[DFT-r2SCAN] CaMg3Ga2 (C2/m): free-carrier plasma frequency = 3.91 eV, rms band velocity at the Fermi level = 6.16 ×10⁵ m/s, ρ_0λ product = 20.8 ×10⁻¹⁶ Ω m², minimum plasma frequency = 3.24 eV, largest principal value of ω_p = 4.38 eV, ρ_0λ along the best axis = 16.8 ×10⁻¹⁶ Ω m²